Calculated properties

LDA predicts that Fe2Al3 (P-3m1) (remark: not the ground state; doubtful) has a volume of 13.4 Å³/atom.

HSE06 gives K2TeBrCl5 (#107) (+1.2% uniaxial strain along [100]) (remark: doubtful: this method may have relaxed the cell to another structure than the given one) a volume of 32.3 Å³/atom.

PBEsol gives MgCo2Cd (P4/mmm) (remark: not the ground state) a density of 7.515 g/cm³, a mean distance to the nearest neighbour of 2.699 Å, a lattice constant a of 3.816 Å, a lattice constant c of 3.862 Å and a mean distance from the Cd site to its 14 nearest neighbours of 2.868 Å.

HSE06 gives AgErTe2 (#113) a volume of 29.5 Å³/atom.

LDA (VWN) predicts that Sr2HgGe (P4/mmm) (P4/mmm order with 33% unlike pairs) has a calculated band gap of 0.00 eV.

PBEsol predicts that NiPd8Fe2 (#12) has a magnetic moment of 0.87 μB/atom.

MACE-MPA-0 (machine-learned potential) predicts that Co3V2Ti3 (#71) has a shear modulus (Hill average) of 56.39 GPa, a Young's modulus (Hill average) of 153.3 GPa, a Poisson's ratio (Hill average) of 0.359, a longitudinal speed of sound in a polycrystal of 6.239 km/s, a transverse speed of sound in a polycrystal of 2.927 km/s and an elastic Debye temperature of 413.9 K.

r2SCAN gives HfAl2BaO6 (#14) (at 2.5 GPa) a calculated band gap of 4.70 eV.

PBEsol predicts that Sn3GeO8 (#21) has a shear modulus (Hill average) of 56.10 GPa, a Young's modulus (Hill average) of 150.5 GPa, a Poisson's ratio (Hill average) of 0.341, a longitudinal speed of sound in a polycrystal of 6.239 km/s and a transverse speed of sound in a polycrystal of 3.064 km/s.

r2SCAN gives Cs2CoF6 (cesium hexafluorocobaltate(IV)) (#225) a formation energy of -2.51 eV/atom.

PET-OMat-S (machine-learned potential) gives VMo4S4Se6 (P3m1) (remark: doubtful: it includes the strain energy of another functional's geometry) a formation energy of -0.55 eV/atom.

HSE06 gives In4N2AsSb (Pmm2) a formation energy of 0.20 eV/atom.

PET-OMat-S (machine-learned potential) predicts that SnIn2Au6Sb (#187) has a lowest optical phonon at the zone centre (negative if imaginary) of -40.28 cm⁻¹.

r2SCAN gives InBi (indium bismuthide) (#12) (remark: doubtful) an energy relative to the P2/m order with 50% unlike pairs of -36.52 meV/atom.

r2SCAN gives Ga3PAs2 (#119) a density of 4.934 g/cm³, a mean distance to the nearest neighbour of 2.413 Å, a lattice constant a of 3.958 Å, a lattice constant c of 16.76 Å and a mean distance from the Ga site to its 4 nearest neighbours of 2.422 Å.

HLE17 gives Al3NiFe2 (#123) (on the lattice of Fe2IrAl3) a magnetic moment of 0.66 μB/atom.